Computed values

Within DFT (LDA), rhombohedral TiSrN2 [R-3m] is found to have an elastic constant C33 of 439.0 GPa, an elastic constant C44 of 133.9 GPa, a Poisson's ratio (Hill average) of 0.219, a longitudinal speed of sound in a polycrystal of 8.028 km/s, a transverse speed of sound in a polycrystal of 4.815 km/s and an elastic Debye temperature of 688.0 K.
tetragonal MoTi3Zr2C6 [P4/mmm] was studied in DFT (PBEsol), where its elastic constant C33 equals 561.9 GPa, its elastic constant C44 equals 169.0 GPa, its Poisson's ratio (Hill average) equals 0.218, its longitudinal speed of sound in a polycrystal equals 8.992 km/s, its transverse speed of sound in a polycrystal equals 5.399 km/s and its elastic Debye temperature equals 801.3 K.
Within DFT (r2SCAN), LuGeS [P4/nmm] is found to have an elastic constant C33 of 169.6 GPa, an elastic constant C44 of 40.10 GPa, a Poisson's ratio (Hill average) of 0.228, a longitudinal speed of sound in a polycrystal of 4.676 km/s, a transverse speed of sound in a polycrystal of 2.776 km/s and an elastic Debye temperature of 339.0 K.
Within DFT (r2SCAN), tetragonal CoMnLaP2 [I-4m2] is found to have an elastic constant C33 of 138.5 GPa, an elastic constant C44 of 75.58 GPa, a Poisson's ratio (Hill average) of 0.246, a longitudinal speed of sound in a polycrystal of 5.979 km/s, a transverse speed of sound in a polycrystal of 3.469 km/s and an elastic Debye temperature of 454.9 K.
Within DFT (r2SCAN), trigonal GaBaSb [P3m1] is found to have an elastic constant C33 of 53.98 GPa, an elastic constant C44 of 31.46 GPa, a Poisson's ratio (Hill average) of 0.261, a longitudinal speed of sound in a polycrystal of 3.446 km/s, a transverse speed of sound in a polycrystal of 1.961 km/s and an elastic Debye temperature of 203.5 K.
tetragonal CaF2 [P4_2/mnm] was studied in DFT (PBEsol), where its elastic constant C33 equals 140.4 GPa, its elastic constant C44 equals 25.32 GPa and its Poisson's ratio (Hill average) equals 0.351. As measured, CaF2 (fluorite, Fm-3m) has a Poisson's ratio of 0.284 (298 K, Hill average of single-crystal constants, pulse ultrasonic).
Ru2CuAl3 [P3m1] was studied in DFT (PBEsol), where its elastic constant C33 equals 347.9 GPa, its elastic constant C44 equals 74.96 GPa, its Drude plasma energy (mean over directions) equals 3.421 eV, its Drude plasma energy (in the basal plane) equals 4.104 eV, its Drude plasma energy (along c) equals 1.193 eV and its resistivity times mean free path, ρλ (mean over directions) equals 16.33 10⁻¹⁶ Ω m².
rhombohedral Au3NiMg2 [R-3m] was studied in DFT (PBEsol), where its elastic constant C33 equals 175.2 GPa, its elastic constant C44 equals 27.56 GPa, its Poisson's ratio (Hill average) equals 0.362, its longitudinal speed of sound in a polycrystal equals 3.896 km/s, its transverse speed of sound in a polycrystal equals 1.810 km/s and its elastic Debye temperature equals 235.1 K.
LaCdSi [P63/mmc] was studied in hybrid DFT (HSE06), where its elastic constant C33 equals 86.99 GPa, its elastic constant C44 equals 51.52 GPa, its Poisson's ratio (Hill average) equals 0.226, its longitudinal speed of sound in a polycrystal equals 4.657 km/s, its transverse speed of sound in a polycrystal equals 2.772 km/s and its elastic Debye temperature equals 312.5 K.
Within DFT (PBEsol), trigonal SnRu3Hf2 [P-3m1] is found to have an elastic constant C33 of 358.8 GPa, an elastic constant C44 of 118.6 GPa, a Poisson's ratio (Hill average) of 0.275, a longitudinal speed of sound in a polycrystal of 5.297 km/s, a transverse speed of sound in a polycrystal of 2.950 km/s and an elastic Debye temperature of 385.6 K.
hexagonal Cu2Ni3Ba [P6/mmm] was studied in DFT (PBEsol), where its elastic constant C33 equals 214.4 GPa, its elastic constant C44 equals 56.62 GPa, its Drude plasma energy (mean over directions) equals 2.715 eV, its Drude plasma energy (in the basal plane) equals 2.612 eV, its Drude plasma energy (along c) equals 2.911 eV and its resistivity times mean free path, ρλ (mean over directions) equals 19.13 10⁻¹⁶ Ω m².
Within DFT (PBEsol), tetragonal Mo5HfGe2 [P-4m2] is found to have an elastic constant C33 of 404.7 GPa, an elastic constant C44 of 104.0 GPa, a Poisson's ratio (Hill average) of 0.278, a longitudinal speed of sound in a polycrystal of 5.982 km/s, a transverse speed of sound in a polycrystal of 3.315 km/s and an elastic Debye temperature of 442.4 K.